First-principles data

Q: What does Boltzmann equation in the hybrid HSE06 give for zircon GdVO4?
A: The relative coherence contribution to the lattice thermal conductivity at 300 K (BTE, HSE06) is 4.96 % and the mean fractional phonon linewidth ⟨Γ/ω⟩ at T = 300 K from HSE06 is 1.9 %.

Task: estimate the Boltzmann equation in the hybrid HSE06 result for ordered Sc0.5Ga0.5N (space group No. 26).
Answer: relative coherence contribution to the lattice thermal conductivity at 300 K (BTE, HSE06) 0.33 %, lattice thermal conductivity anisotropy ratio κ_max/κ_min at 300 K (BTE, HSE06) 1.36, lowest directional lattice thermal conductivity at 300 K from the Boltzmann transport equation with HSE06 37.05 W m-1 K-1, avg. phonon linewidth/frequency (300 K, BTE, HSE06) 0.67 % and orientation-averaged phonon thermal conductivity at 300 K calculated with the HSE06 hybrid functional 45.8 W m-1 K-1

Q: What does Boltzmann equation in the hybrid HSE06 give for CaWO4 (space group No. 88)?
A: The relative coherence contribution to the lattice thermal conductivity at 300 K (BTE, HSE06) is 14.65 %, the lattice thermal conductivity anisotropy ratio κ_max/κ_min at 300 K (BTE, HSE06) is 1.05, the lowest directional lattice thermal conductivity at 300 K from the Boltzmann transport equation with HSE06 is 2.30 W m-1 K-1, the avg. phonon linewidth/frequency (300 K, BTE, HSE06) is 3.17 % and the orientation-averaged phonon thermal conductivity at 300 K calculated with the HSE06 hybrid functional is 2.37 W m-1 K-1.
In experiments on CaWO4 (I41/a), the thermal conductivity is 4.6 W/(m K) (single crystal).

Task: estimate the Boltzmann equation in the hybrid HSE06 result for Cu2MgSiSe4 (space group Pmn21).
Answer: relative coherence contribution to the lattice thermal conductivity at 300 K (BTE, HSE06) 4.12 %, lattice thermal conductivity anisotropy ratio κ_max/κ_min at 300 K (BTE, HSE06) 1.28, lowest directional lattice thermal conductivity at 300 K from the Boltzmann transport equation with HSE06 2.80 W m-1 K-1, avg. phonon linewidth/frequency (300 K, BTE, HSE06) 2.60 % and orientation-averaged phonon thermal conductivity at 300 K calculated with the HSE06 hybrid functional 3.27 W m-1 K-1

Task: estimate the Boltzmann equation in the hybrid HSE06 result for GaN.
Answer: relative coherence contribution to the lattice thermal conductivity at 300 K (BTE, HSE06) 0.02 %, ratio of the largest to the smallest principal lattice thermal conductivity at 300 K calculated with the HSE06 hybrid functional 1.02, κL along the lowest-κL direction (HSE06, 300 K) 231.75 W m-1 K-1, mean fractional phonon linewidth ⟨Γ/ω⟩ at T = 300 K from HSE06 0.2 % and average lattice thermal conductivity at 300 K from the Boltzmann transport equation (HSE06) 235.04 W m-1 K-1
Experiment gives GaN (P63mc) a thermal conductivity of 2.3 W/(cm K), or 230 W/(m K) (wurtzite).

Q: What does Boltzmann equation in the hybrid HSE06 give for CdZn3Au2Ga2S8 (space group P1)?
A: The relative coherence contribution to the lattice thermal conductivity at 300 K (BTE, HSE06) is 42.05 %, the ratio of the largest to the smallest principal lattice thermal conductivity at 300 K calculated with the HSE06 hybrid functional is 1.29, the κL along the lowest-κL direction (HSE06, 300 K) is 0.34 W m-1 K-1, the mean fractional phonon linewidth ⟨Γ/ω⟩ at T = 300 K from HSE06 is 6.4 % and the average lattice thermal conductivity at 300 K from the Boltzmann transport equation (HSE06) is 0.39 W m-1 K-1.

Q: What does Boltzmann equation in the hybrid HSE06 give for Sr2CuTeO6 (space group I4/m)?
A: The relative coherence contribution to the lattice thermal conductivity at 300 K (BTE, HSE06) is 18.63 % and the avg. phonon linewidth/frequency (300 K, BTE, HSE06) is 5.37 %.

Q: What does Boltzmann equation in the hybrid HSE06+D3 give for Bi10Te3 (space group No. 166) (remark: relaxed again to a c axis 7% shorter than its try's)?
A: The relative coherence contribution to the lattice thermal conductivity at 300 K (BTE, HSE06) is 7.23 % and the mean fractional phonon linewidth ⟨Γ/ω⟩ at T = 300 K from HSE06 is 1.3 %.

Q: What does Boltzmann equation in the hybrid HSE06 give for ilmenite CdSnO3 (space group No. 148)?
A: The relative coherence contribution to the lattice thermal conductivity at 300 K (BTE, HSE06) is 3.44 %, the lattice thermal conductivity anisotropy ratio κ_max/κ_min at 300 K (BTE, HSE06) is 1.45, the lowest directional lattice thermal conductivity at 300 K from the Boltzmann transport equation with HSE06 is 5.75 W m-1 K-1, the mean fractional phonon linewidth ⟨Γ/ω⟩ at T = 300 K from HSE06 is 1.8 % and the orientation-averaged phonon thermal conductivity at 300 K calculated with the HSE06 hybrid functional is 7.47 W m-1 K-1.

Task: estimate the Boltzmann equation in the hybrid HSE06 result for chalcopyrite MgSiAs2.
Answer: relative coherence contribution to the lattice thermal conductivity at 300 K (BTE, HSE06) 0.63 %, lattice thermal conductivity anisotropy ratio κ_max/κ_min at 300 K (BTE, HSE06) 1.00, lowest directional lattice thermal conductivity at 300 K from the Boltzmann transport equation with HSE06 19.91 W m-1 K-1, avg. phonon linewidth/frequency (300 K, BTE, HSE06) 0.53 % and orientation-averaged phonon thermal conductivity at 300 K calculated with the HSE06 hybrid functional 19.9 W m-1 K-1

Q: What does Boltzmann equation in the hybrid HSE06 give for Gd2H4S (space group No. 166)?
A: The relative coherence contribution to the lattice thermal conductivity at 300 K (BTE, HSE06) is 0.59 % and the avg. phonon linewidth/frequency (300 K, BTE, HSE06) is 1.23 %.

Task: estimate the Boltzmann equation in the hybrid HSE06 result for Sr2GdRuO6 (space group P21/c).
Answer: relative coherence contribution to the lattice thermal conductivity at 300 K (BTE, HSE06) 14.78 % and mean fractional phonon linewidth ⟨Γ/ω⟩ at T = 300 K from HSE06 3.0 %

Q: What does Boltzmann equation in the hybrid HSE06 give for AgGe3Te4 (space group Pm)?
A: The relative coherence contribution to the lattice thermal conductivity at 300 K (BTE, HSE06) is 28.55 % and the mean fractional phonon linewidth ⟨Γ/ω⟩ at T = 300 K from HSE06 is 5.4 %.

Task: estimate the Boltzmann equation in the hybrid HSE06 result for BiGa2S4 (space group No. 126).
Answer: relative coherence contribution to the lattice thermal conductivity at 300 K (BTE, HSE06) 5.28 %, lattice thermal conductivity anisotropy ratio κ_max/κ_min at 300 K (BTE, HSE06) 2.26, κL along the lowest-κL direction (HSE06, 300 K) 2.89 W m-1 K-1, avg. phonon linewidth/frequency (300 K, BTE, HSE06) 2.18 % and average lattice thermal conductivity at 300 K from the Boltzmann transport equation (HSE06) 4.10 W m-1 K-1

Task: estimate the Boltzmann equation in the hybrid HSE06 result for SrLa2O4 (space group No. 227).
Answer: relative coherence contribution to the lattice thermal conductivity at 300 K (BTE, HSE06) 4.54 %, lattice thermal conductivity anisotropy ratio κ_max/κ_min at 300 K (BTE, HSE06) 1.00, lowest directional lattice thermal conductivity at 300 K from the Boltzmann transport equation with HSE06 7.83 W m-1 K-1, avg. phonon linewidth/frequency (300 K, BTE, HSE06) 2.86 %, average lattice thermal conductivity at 300 K from the Boltzmann transport equation (HSE06) 7.83 W m-1 K-1 and average lattice thermal conductivity at 300 K for a grain size of 20 nm (HSE06) 2.28 W m-1 K-1

Q: What does Boltzmann equation in the hybrid HSE06 give for DyPaO4 (space group P4/mmm)?
A: The relative coherence contribution to the lattice thermal conductivity at 300 K (BTE, HSE06) is 4.94 %, the lattice thermal conductivity anisotropy ratio κ_max/κ_min at 300 K (BTE, HSE06) is 1.25, the κL along the lowest-κL direction (HSE06, 300 K) is 8.80 W m-1 K-1, the avg. phonon linewidth/frequency (300 K, BTE, HSE06) is 2.84 % and the average lattice thermal conductivity at 300 K from the Boltzmann transport equation (HSE06) is 10.31 W m-1 K-1.

Task: estimate the Boltzmann equation in the hybrid HSE06 result for ordered Cd0.25Zn0.75S (space group No. 156).
Answer: relative coherence contribution to the lattice thermal conductivity at 300 K (BTE, HSE06) 0.68 %, lattice thermal conductivity anisotropy ratio κ_max/κ_min at 300 K (BTE, HSE06) 1.28, lowest directional lattice thermal conductivity at 300 K from the Boltzmann transport equation with HSE06 11.24 W m-1 K-1, avg. phonon linewidth/frequency (300 K, BTE, HSE06) 1.87 % and orientation-averaged phonon thermal conductivity at 300 K calculated with the HSE06 hybrid functional 13.3 W m-1 K-1

Task: estimate the Boltzmann equation in the hybrid HSE06 result for wurtsalt ZnZrN2.
Answer: relative coherence contribution to the lattice thermal conductivity at 300 K (BTE, HSE06) 2.48 %, lattice thermal conductivity anisotropy ratio κ_max/κ_min at 300 K (BTE, HSE06) 1.07, lowest directional lattice thermal conductivity at 300 K from the Boltzmann transport equation with HSE06 8.87 W m-1 K-1, avg. phonon linewidth/frequency (300 K, BTE, HSE06) 2.99 % and orientation-averaged phonon thermal conductivity at 300 K calculated with the HSE06 hybrid functional 9.27 W m-1 K-1

Q: What does Boltzmann equation in the hybrid HSE06 give for Bi4MgO9 (space group No. 13)?
A: The relative coherence contribution to the lattice thermal conductivity at 300 K (BTE, HSE06) is 40.54 %, the ratio of the largest to the smallest principal lattice thermal conductivity at 300 K calculated with the HSE06 hybrid functional is 1.35, the κL along the lowest-κL direction (HSE06, 300 K) is 1.05 W m-1 K-1, the mean fractional phonon linewidth ⟨Γ/ω⟩ at T = 300 K from HSE06 is 4.9 % and the average lattice thermal conductivity at 300 K from the Boltzmann transport equation (HSE06) is 1.23 W m-1 K-1.

Task: estimate the Boltzmann equation in the hybrid HSE06 result for ScGaO3 (space group No. 148).
Answer: relative coherence contribution to the lattice thermal conductivity at 300 K (BTE, HSE06) 5.36 %, lattice thermal conductivity anisotropy ratio κ_max/κ_min at 300 K (BTE, HSE06) 1.03, κL along the lowest-κL direction (HSE06, 300 K) 10.5 W m-1 K-1, avg. phonon linewidth/frequency (300 K, BTE, HSE06) 2.18 % and average lattice thermal conductivity at 300 K from the Boltzmann transport equation (HSE06) 10.72 W m-1 K-1